Calculated properties

Q: What does GGA-PBEsol give for a ruthenium atom occupying a magnesium lattice site in orthorhombic MgB4 (space group Pnma, orthorhombic) (1 out of 8) (remark: doubtful: the moment doesn't fit the electron count, so bands are partly filled on this k-mesh)?
A: The calculated energy separation between the highest filled and lowest empty states is 0.000 eV.

Task: estimate the MS-PBEl result for N substituting for O (next to 1 W) in WO3 (space group P63cm) (1 in 18).
Answer: calculated energy separation between the highest filled and lowest empty states 0.560 eV

Q: What does DD-RSH-CAM give for a neutral Ru-on-Li antisite (8-fold site) in Li4RuH6 (space group R-3c) (44-atom cell)?
A: The calculated energy separation between the highest filled and lowest empty states is 2.634 eV, the net spin magnetic moment per cell is 1 Bohr magnetons and the largest local magnetic moment (spin contribution) is 0.798 Bohr magnetons.

Task: estimate the GGA-PBEsol result for neutral interstitial zinc in trigonal Mg2Zn2S3Te (space group P3m1, trigonal) (32-atom host supercell).
Answer: calculated energy separation between the highest filled and lowest empty states 0.000 eV